First-principles data

* SiH3N(CH3)2 adsorbed on Ru/Si-terminated CsCl-type RuSi(110) precovered with 7.2 Cl per nm², 0.97 nm² cell: r²SCAN+rVV10//rev-vdW-DF2 (remark: the same calculation in rev-vdW-DF2 missed its lab check on clean surfaces; the surface itself rearranges; the layer rearranges into a higher form than its reference, and a lower one may exist) adsorption energy, with more negative values meaning stronger binding -1.32 eV